Computed values

compound	space group	functional	result
Cs3PdBr5	P4/mbm	r²SCAN+rVV10	electron occupation of the 5p subshell per cesium atom 6.0; normalized first moment of the occupied Cs 5p projected density of states about the VBM -6.92 eV; electron occupation of the 4d subshell per palladium atom 8.9; normalized first moment of the occupied Pd 4d projected density of states about the VBM -1.49 eV; electron occupation of the 4p subshell per bromine atom 5.6; normalized first moment of the occupied Br 4p projected density of states about the VBM -1.45 eV
LaGaO3	Pm-3m	r2SCAN meta-GGA	electron occupation of the 4p subshell per gallium atom 0.7; normalized first moment of the occupied Ga 4p projected density of states about the VBM -3.69 eV; electron occupation of the 2p subshell per oxygen atom 4.9; normalized first moment of the occupied O 2p projected density of states about the VBM -1.86 eV
Pt3Al5Si	C2/c	r2SCAN meta-GGA	electron occupation of the 5d subshell per platinum atom 9.0; E_F-referenced center of mass of the occupied Pt 5d partial DOS -4.56 eV; electron occupation of the 3p subshell per aluminum atom 2.0; E_F-referenced center of mass of the occupied Al 3p partial DOS -4.01 eV; electron occupation of the 3p subshell per silicon atom 2.7; E_F-referenced center of mass of the occupied Si 3p partial DOS -3.97 eV
FeCH3PO3·H2O	P21	r²SCAN+rVV10	electron occupation of the 3d subshell per iron atom 6.2; normalized first moment of the occupied Fe 3d projected density of states about the VBM -3.03 eV; electron occupation of the 1s subshell per hydrogen atom 0.5; normalized first moment of the occupied H 1s projected density of states about the VBM -8.11 eV; electron occupation of the 2p subshell per carbon atom 3.6; normalized first moment of the occupied C 2p projected density of states about the VBM -7.15 eV
La2RhIr	P21/m	r2SCAN meta-GGA	electron occupation of the 5d subshell per iridium atom 8.1; E_F-referenced center of mass of the occupied Ir 5d partial DOS -2.15 eV
Ir3Te2Se4	C2/m	r2SCAN meta-GGA	electron occupation of the 5d subshell per iridium atom 7.8; E_F-referenced center of mass of the occupied Ir 5d partial DOS -3.39 eV; electron occupation of the 5s subshell per tellurium atom 1.8; E_F-referenced center of mass of the occupied Te 5s partial DOS -12.11 eV; electron occupation of the 5p subshell per tellurium atom 3.9; E_F-referenced center of mass of the occupied Te 5p partial DOS -4.16 eV
NaTa2Te4	C2/m	r²SCAN+rVV10	electron occupation of the 5d subshell per tantalum atom 4.1; E_F-referenced center of mass of the occupied Ta 5d partial DOS -2.17 eV; electron occupation of the 5s subshell per tellurium atom 1.8; E_F-referenced center of mass of the occupied Te 5s partial DOS -11.27 eV; electron occupation of the 5p subshell per tellurium atom 4.4; E_F-referenced center of mass of the occupied Te 5p partial DOS -2.90 eV
GdWB4	Pbam	r2SCAN meta-GGA	electron occupation of the 2p subshell per boron atom 2.5; normalized first moment of the occupied B 2p projected density of states about the VBM -4.45 eV
TiNb3Ir4	P4/mmm	r2SCAN meta-GGA	electron occupation of the 3d subshell per titanium atom 2.8; E_F-referenced center of mass of the occupied Ti 3d partial DOS -3.26 eV; electron occupation of the 4d subshell per niobium atom 4.2; E_F-referenced center of mass of the occupied Nb 4d partial DOS -2.71 eV; electron occupation of the 5d subshell per iridium atom 7.9; E_F-referenced center of mass of the occupied Ir 5d partial DOS -3.41 eV
CeAg2Br8	C2/m	r²SCAN+rVV10	electron occupation of the 4d subshell per silver atom 9.8; normalized first moment of the occupied Ag 4d projected density of states about the VBM -2.62 eV; electron occupation of the 5d subshell per cerium atom 2.1; electron occupation of the 4f subshell per cerium atom 1.0; normalized first moment of the occupied Ce 4f projected density of states about the VBM -1.04 eV; electron occupation of the 4p subshell per bromine atom 5.2
Y2RhPt5	Pbam	r2SCAN meta-GGA	electron occupation of the 4d subshell per yttrium atom 2.2; E_F-referenced center of mass of the occupied Y 4d partial DOS -3.25 eV; electron occupation of the 4d subshell per rhodium atom 8.3; E_F-referenced center of mass of the occupied Rh 4d partial DOS -1.99 eV; electron occupation of the 5d subshell per platinum atom 9.0; E_F-referenced center of mass of the occupied Pt 5d partial DOS -3.12 eV
Ni15Sb4As	P4/mmm	r2SCAN meta-GGA	electron occupation of the 3d subshell per nickel atom 8.9; E_F-referenced center of mass of the occupied Ni 3d partial DOS -2.06 eV; electron occupation of the 5s subshell per antimony atom 1.6; E_F-referenced center of mass of the occupied Sb 5s partial DOS -11.12 eV; electron occupation of the 5p subshell per antimony atom 3.5; E_F-referenced center of mass of the occupied Sb 5p partial DOS -5.50 eV
BaFe(PO4)F2	P21/c	r²SCAN+U	electron occupation of the 2p subshell per oxygen atom 5.1; normalized first moment of the occupied O 2p projected density of states about the VBM -2.60 eV; electron occupation of the 2p subshell per fluorine atom 5.7; normalized first moment of the occupied F 2p projected density of states about the VBM -3.70 eV
VRu3Si2	P4/mmm	r2SCAN meta-GGA	electron occupation of the 3d subshell per vanadium atom 3.8; E_F-referenced center of mass of the occupied V 3d partial DOS -2.54 eV; electron occupation of the 4d subshell per ruthenium atom 7.5; E_F-referenced center of mass of the occupied Ru 4d partial DOS -3.44 eV; electron occupation of the 3p subshell per silicon atom 2.6; E_F-referenced center of mass of the occupied Si 3p partial DOS -5.35 eV
Ca5Ga2As	I4/mcm	r2SCAN meta-GGA	electron occupation of the 4s subshell per gallium atom 1.5; E_F-referenced center of mass of the occupied Ga 4s partial DOS -5.92 eV; electron occupation of the 4p subshell per gallium atom 3.3; E_F-referenced center of mass of the occupied Ga 4p partial DOS -1.31 eV; electron occupation of the 4s subshell per arsenic atom 1.8; E_F-referenced center of mass of the occupied As 4s partial DOS -10.51 eV
orthorhombic cesium lead chloride	Pnma	r²SCAN+rVV10	electron occupation of the 5p subshell per cesium atom 6.0; normalized first moment of the occupied Cs 5p projected density of states about the VBM -7.53 eV; electron occupation of the 6s subshell per lead atom 1.9; normalized first moment of the occupied Pb 6s projected density of states about the VBM -6.68 eV; electron occupation of the 6p subshell per lead atom 1.3; electron occupation of the 3p subshell per chlorine atom 5.6
RhPt3Sn2	Pmc21	r2SCAN meta-GGA	electron occupation of the 5p subshell per tin atom 2.6; E_F-referenced center of mass of the occupied Sn 5p partial DOS -4.67 eV
SrRuSbO6	P312	r2SCAN meta-GGA	electron occupation of the 4d subshell per ruthenium atom 5.5; normalized first moment of the occupied Ru 4d projected density of states about the VBM -3.92 eV; electron occupation of the 5s subshell per antimony atom 0.7; normalized first moment of the occupied Sb 5s projected density of states about the VBM -7.88 eV; electron occupation of the 5p subshell per antimony atom 1.0; normalized first moment of the occupied Sb 5p projected density of states about the VBM -4.84 eV
SrCuSF	P4/nmm	r2SCAN meta-GGA	electron occupation of the 3d subshell per copper atom 9.8; normalized first moment of the occupied Cu 3d projected density of states about the VBM -1.98 eV; electron occupation of the 3p subshell per sulfur atom 5.2; normalized first moment of the occupied S 3p projected density of states about the VBM -3.76 eV; electron occupation of the 2p subshell per fluorine atom 5.8; normalized first moment of the occupied F 2p projected density of states about the VBM -5.87 eV
La2ZnPtO6	P21/c	r2SCAN meta-GGA	electron occupation of the 5d subshell per lanthanum atom 1.1; normalized first moment of the occupied La 5d projected density of states about the VBM -3.43 eV; electron occupation of the 4f subshell per lanthanum atom 0.2; normalized first moment of the occupied La 4f projected density of states about the VBM -2.40 eV; electron occupation of the 3d subshell per zinc atom 9.9; normalized first moment of the occupied Zn 3d projected density of states about the VBM -5.22 eV
CrRh4ZnGa2	P4/mmm	r2SCAN meta-GGA	electron occupation of the 4s subshell per gallium atom 1.2; E_F-referenced center of mass of the occupied Ga 4s partial DOS -7.54 eV; electron occupation of the 4p subshell per gallium atom 2.3; E_F-referenced center of mass of the occupied Ga 4p partial DOS -4.14 eV
LaYAgZn	F-43m	r2SCAN meta-GGA	electron occupation of the 5d subshell per lanthanum atom 2.7; E_F-referenced center of mass of the occupied La 5d partial DOS -1.79 eV; electron occupation of the 4f subshell per lanthanum atom 0.2; E_F-referenced center of mass of the occupied La 4f partial DOS -1.27 eV; electron occupation of the 4d subshell per yttrium atom 2.0; E_F-referenced center of mass of the occupied Y 4d partial DOS -1.69 eV
Fr2Tl3Br5	C2/m	r²SCAN+rVV10	electron occupation of the 6s subshell per thallium atom 1.9; normalized first moment of the occupied Tl 6s projected density of states about the VBM -3.63 eV; electron occupation of the 6p subshell per thallium atom 0.8; electron occupation of the 4p subshell per bromine atom 5.5; normalized first moment of the occupied Br 4p projected density of states about the VBM -1.46 eV
Sc6In2C	Fm-3m	r2SCAN meta-GGA	electron occupation of the 3d subshell per scandium atom 1.8; E_F-referenced center of mass of the occupied Sc 3d partial DOS -1.76 eV; electron occupation of the 5s subshell per indium atom 1.2; E_F-referenced center of mass of the occupied In 5s partial DOS -6.05 eV; electron occupation of the 5p subshell per indium atom 2.9; E_F-referenced center of mass of the occupied In 5p partial DOS -1.98 eV